Calculated properties

| Formula | Space group | System | Method | Result |
|---|---|---|---|---|
| orthorhombic Y₄As₃Bi | Cmmm | in the unit cell of Y₄Sb₃Bi | r²SCAN+rVV10 | density of states within about 0.2 eV of the Fermi level 0.074 states/eV per atom |
| monoclinic Co₃PtCu₄ | P2/m | - | OFR2 | density of states within about 0.2 eV of the Fermi level 0.841 states/eV per atom; spin polarisation near the Fermi level -59.76 %; largest spin moment on one atom 1.820 μB |
| orthorhombic Ag₃Sn | Imm2 | - | optB88-vdW | density of states within about 0.2 eV of the Fermi level 0.296 states/eV per atom; mean Fermi velocity 10.14 10⁵ m/s; energy relative to the Pmmn structure 44.05 meV/atom |
| cubic Sn₃CdS₄ | Pm3̄m | in the unit cell of Sn₃ZnS₄ | GGA-PBEsol | density of states within about 0.2 eV of the Fermi level 0.162 states/eV per atom; shear modulus (Hill average) 28.85 GPa; Young's modulus (Hill average) 76.74 GPa; elastic constant C11 169.2 GPa; elastic constant C12 28.11 GPa; elastic constant C44 14.25 GPa |